gaseous Y(dmap)3, dmap: 1-dimethylamino-2-propoxo by PBE0-D3(BJ) -> molecular dipole 3.08 D, energy of the highest-lying occupied molecular orbital -6.28 eV, calculated ΔE_HOMO-LUMO 5.95 eV, E_ZPE 1356.0 kJ mol⁻¹, standard entropy S° at 298 K 747 J/(mol K), wavenumber of the strongest IR-active mode in the harmonic approximation 1185 1/cm